Simulation summary

Compound & Case & Theory & Remark & Result \\
\hline
amorphous InGaZnO4 & O atom (bonded to 2 In and 1 Ga; 3.55 Å from the defect) at an O vacancy holding one H (charge -1; as H on metal; the missing O was bonded to 2 In and 2 Zn; nearest metals In at 2.0 Å, Zn at 2.0 Å, In at 2.5 Å, Zn at 2.8 Å and Ga at 3.6 Å) & DFT-r2SCAN & such values missed their lab check; a learned potential made the glass; it may ionize in a larger cell; metals trap two of the electrons, and in HSE06 such forms are almost never as stable as charge +1 & C_Q(¹⁷O) 4.08 MHz; electric field gradient asymmetry parameter 0.49 \\
amorphous GaZnO_x (Ga/Zn = 1/5) & O atom (bonded to 4 Zn at 1.91 to 2.10 Å), defect-free, quenched sample 1 & HSE06 on r2SCAN geometries & such values missed their lab check; a learned potential made the glass & C_Q(¹⁷O) 2.87 MHz \\
amorphous InZnO_x (In/Zn = 1/5) & O atom (bonded to 1 In and 3 Zn; 3.20 Å from the defect) at interstitial H (charge -1; as H on metal; nearest metals Zn at 1.6 Å, Zn at 1.7 Å, Zn at 2.4 Å, Zn at 2.6 Å and Zn at 3.1 Å) & DFT-r2SCAN & such values missed their lab check; a learned potential made the glass; usually not the lowest form at this charge & C_Q(¹⁷O) -2.32 MHz; electric field gradient asymmetry parameter 0.45 \\
amorphous In-Ga-Zn oxide (In:Ga:Zn = 2:1:1) & O atom (bonded to 3 In and 1 Zn; 3.20 Å from the defect) at interstitial H (charge +1; as a hydroxyl; nearest metals Ga at 2.3 Å, Zn at 2.5 Å, In at 2.7 Å, Ga at 2.7 Å and Zn at 2.8 Å) & HSE06 on r2SCAN geometries & such values missed their lab check; a learned potential made the glass & C_Q(¹⁷O) 2.40 MHz \\
a-InGaZnO (In:Ga:Zn = 3:2:1) & O atom (bonded to 2 In and 1 Ga at 1.87 to 2.21 Å), defect-free, quenched sample 2 & HSE06 on r2SCAN geometries & such values missed their lab check; a learned potential made the glass & C_Q(¹⁷O) 4.03 MHz \\
a-InGaZnO (In:Ga:Zn = 4:2:3) & O atom (bonded to 2 In and 1 Zn at 2.03 to 2.21 Å), defect-free, quenched sample 6 & LAK on r2SCAN geometries & such values missed their lab check; a learned potential made the glass & C_Q(¹⁷O) -3.31 MHz \\
am-Ga$_2$O$_3$ & O atom (bonded to 3 Ga at 1.88 to 1.99 Å), defect-free, quenched sample 3 & DFT-r2SCAN & such values missed their lab check; a learned potential made the glass & C_Q(¹⁷O) 6.37 MHz; electric field gradient asymmetry parameter 0.13 \\
a-InGaZnO (In:Ga:Zn = 2:3:1) & O atom (bonded to 1 In, 1 Ga and 1 Zn; 3.52 Å from the defect) at an O vacancy holding one H (charge +1; as H on metal; the missing O was bonded to 2 In, 1 Ga and 1 Zn; nearest metals Ga at 1.8 Å, In at 2.1 Å, Zn at 2.5 Å, In at 2.5 Å and In at 3.6 Å) & DFT-r2SCAN & such values missed their lab check; a learned potential made the glass & C_Q(¹⁷O) 5.38 MHz; electric field gradient asymmetry parameter 0.64 \\
a-InGaZnO (In:Ga:Zn = 1:3:2) & O atom (bonded to 3 Ga at 1.85 to 1.94 Å), defect-free, quenched sample 5 & HSE06 on r2SCAN geometries & such values missed their lab check; a learned potential made the glass & C_Q(¹⁷O) 5.22 MHz \\
amorphous In-Ga-Zn oxide (In:Ga:Zn = 3:1:2) & O atom (bonded to 2 In, 1 Ga and 1 Zn; 3.90 Å from the defect) at an O vacancy (charge +2; the missing O was bonded to 2 In and 1 Ga; nearest metals Ga at 2.4 Å, In at 2.6 Å, Ga at 3.2 Å, In at 3.3 Å and Zn at 3.4 Å) & DFT-r2SCAN & such values missed their lab check; a learned potential made the glass & C_Q(¹⁷O) 3.28 MHz; electric field gradient asymmetry parameter 0.46 \\
amorphous In-Zn oxide (In:Zn = 1:3) & O atom (bonded to 4 Zn; 2.65 Å from the defect) at an O vacancy holding one H (charge -1; as H on metal; the missing O was bonded to 1 In and 3 Zn; nearest metals Zn at 1.5 Å, Zn at 1.7 Å, Zn at 1.8 Å, Zn at 2.6 Å and Zn at 2.9 Å) & HSE06 on r2SCAN geometries & such values missed their lab check; a learned potential made the glass; metals trap two of the electrons, and in HSE06 such forms are almost never as stable as charge +1 & C_Q(¹⁷O) 4.15 MHz \\
a-InGaZnO (In:Ga:Zn = 2:1:2) & O atom (bonded to 2 In and 2 Zn; 3.11 Å from the defect) at interstitial H (charge -1; as a hydroxyl; nearest metals Zn at 2.4 Å, Zn at 2.4 Å, Zn at 2.6 Å, In at 2.9 Å and In at 3.0 Å) & HSE06 on r2SCAN geometries & such values missed their lab check; a learned potential made the glass; it may ionize in a larger cell; metals trap two of the electrons, and in HSE06 such forms are almost never as stable as charge +1; includes a lasting rearrangement of the glass; the sign means little, as η is near 1 & C_Q(¹⁷O) 3.31 MHz \\
amorphous InGaO_x (In/Ga = 1/1) & O atom (bonded to 2 In and 1 Ga; to 3 In and 1 Ga without the defect; 2.85 Å from the defect) at interstitial H (charge -1; as a hydroxyl; nearest metals Ga at 2.5 Å, In at 2.6 Å, In at 2.8 Å, In at 2.9 Å and In at 3.0 Å) & HSE06 on r2SCAN geometries & such values missed their lab check; a learned potential made the glass; metals trap two of the electrons, and in HSE06 such forms are almost never as stable as charge +1; includes a lasting rearrangement of the glass & C_Q(¹⁷O) 5.77 MHz \\